DFT results

1. an extra Ti atom in amorphous Si2N2O, charge +2, mean over cells' lowest sites: r²SCAN (remark: this method missed its lab check; a learned potential made the glass; the guest binds to a flaw of the glass in some cells) nearest-neighbor distance of Ti 1.84 Å
2. InP (space group F-43m), Ti on In's site at the In core of the 90° Shockley partial, Burgers vector 1/6⟨112⟩, line along ⟨110⟩, glide plane (111), core structure: glide set, with the double-period reconstruction, one defect per 16.7 Å of line: r²SCAN distance between Ti and its closest neighboring atom at the core, charge +1 2.38 Å, Löwdin Q(Ti), core site, charge state +1 0.96 e, distance from the dislocation core center to the most stable site, q = +1 3.6 Å, percentage excess in Voronoi volume, in the pristine core, at its preferred site in charge state +1 -2.7 %